First-principles data

Calculations on ReRbO2Cl4 in P1 with r2SCAN+rVV10 yield a V/N of 23.4 Å³/atom.